Simulation summary

At the r2SCAN+U level, AcNiTcO₆ (P312) shows a quadrupole coupling size (O) of 1.80 MHz and a highest NQR line (O) of 0.526 MHz.
At the r²SCAN level, VMoC (P3m1) shows a quadrupole coupling size (Mo) of 1.61 MHz, a highest NQR line (Mo) of 0.482 MHz, a field gradient Vzz (C) of -0.06 ×10²¹ V/m² and a field gradient's asymmetry (C) of 0.00.
According to r²SCAN, Ta₂Ru₃In (P4/mmm) has a quadrupole coupling size (In) of 71.6 MHz and a highest NQR line (In) of 11.9 MHz.
According to r²SCAN, infinite-layer BaCuO₂ has a quadrupole coupling size (Cu) of 2.27 MHz, a highest NQR line (Cu) of 1.13 MHz, a field gradient Vzz (O) of 14.0 ×10²¹ V/m², a field gradient's asymmetry (O) of 0.51, a quadrupole coupling size (O) of 8.67 MHz and a highest NQR line (O) of 2.48 MHz.
At the r²SCAN level, Mg2Ni2Ga (Immm) shows a quadrupole coupling size (Ni) of 14.8 MHz, a highest NQR line (Ni) of 7.49 MHz, a field gradient Vzz (Ga) of 13.4 ×10²¹ V/m², a field gradient's asymmetry (Ga) of 0.64, a quadrupole coupling size (Ga) of 55.6 MHz and a highest NQR line (Ga) of 29.6 MHz.
According to r²SCAN, Rb₂KTlF₆ (P2₁/c) has a quadrupole coupling size (K) of 0.599 MHz, a highest NQR line (K) of 0.325 MHz, a field gradient Vzz (Tl) of 1.61 ×10²¹ V/m² and a field gradient's asymmetry (Tl) of 0.86.
At the r2SCAN+rVV10 level, BiMnSe₂Cl (C2/m) shows a quadrupole coupling size (Cl) of 12.8 MHz and a highest NQR line (Cl) of 6.81 MHz.
At the r²SCAN level, VCr₂Pd₈ (C2/m) shows a quadrupole coupling size (Cr) of 2.72 MHz and a highest NQR line (Cr) of 1.53 MHz.
According to r2SCAN+rVV10, Cs₅As₂Cl₂ (Cmce) has a quadrupole coupling size (Cl) of 1.08 MHz and a highest NQR line (Cl) of 0.543 MHz.
At the r²SCAN level, Ti₉InAl₂ (P4/mmm) shows a quadrupole coupling size (Al) of 1.08 MHz and a highest NQR line (Al) of 0.325 MHz.
At the r²SCAN level, BaNiCuSi (P3̄m1) shows a quadrupole coupling size (Ni) of 16.7 MHz, a highest NQR line (Ni) of 8.36 MHz, a field gradient Vzz (Cu) of 6.97 ×10²¹ V/m², a field gradient's asymmetry (Cu) of 0.00, a quadrupole coupling size (Cu) of 37.1 MHz and a highest NQR line (Cu) of 18.5 MHz.
According to r2SCAN+rVV10, C₁₀H₁₆BrN₂O₂S₄Sb (P1̄) has a quadrupole coupling size (Br) of 177 MHz and a highest NQR line (Br) of 89.0 MHz.